Computed values

C (carbon) in Fd-3m, F(C) center, neutral charge state with 1 unpaired electron by PBEsol (partly with r2SCAN force constants) + T-matrix (remark: not checked against measurements; leaves out scattering by the defect's spin or reorientation; from a small supercell, whose images affect the defect strongly) => phonon frequency at the scattering resonance 8.2 THz
zinc-blende indium arsenide in F-43m, Cu(i) center, in the q = +1 charge state by HSE06 (partly with r2SCAN force constants) + T-matrix (remark: not checked against measurements; the defect's scattering is probably a little low; a weak resonance can come from the cell's size; rough, as an atom is too loosely held to be harmonic) => phonon frequency at the scattering resonance 0.56 THz
diamond-cubic Ge in Fd-3m, O on Ge's site, charge -2, O relaxed off the site, like an interstitial beside a vacancy by HSE06 (partly with r2SCAN force constants) + T-matrix (remark: not checked against measurements; rough, as its electronic state depends on the k-points; rough, as an atom is too loosely held to be harmonic; rough, as it relaxed to another structure than r2SCAN's; that move may be an artifact of one k-point) => phonon frequency at the scattering resonance 1.5 THz
β-silicon carbide, Ge(Si) center, zero net charge by r2SCAN + T-matrix (remark: not checked against measurements) => phonon frequency at the scattering resonance 6.2 THz
wurtzite AlN in P63mc, Si on N's site, charge -1 by HSE06 (partly with r2SCAN force constants) + T-matrix (remark: not checked against measurements; the defect's scattering is probably a little low; a weak resonance can come from the cell's size; the change in the bonds probably reaches beyond the atoms calculated) => phonon frequency at the scattering resonance 4.8 THz
diamond cubic Si in Fd-3m, interstitial Ni, neutral by r2SCAN + T-matrix (remark: not checked against measurements; rough, as an atom is too loosely held to be harmonic) => phonon frequency at the scattering resonance 1.6 THz
cubic gallium arsenide, Bi(Ga) center, zero net charge by r2SCAN + T-matrix (remark: not checked against measurements) => phonon frequency at the scattering resonance 1.2 THz
B1 magnesium oxide, Cu(Mg) center, in the q = -1 charge state by PBEsol (partly with r2SCAN force constants) + T-matrix (remark: not checked against measurements; the defect's scattering is probably a little low; a weak resonance can come from the cell's size) => phonon frequency at the scattering resonance 2.8 THz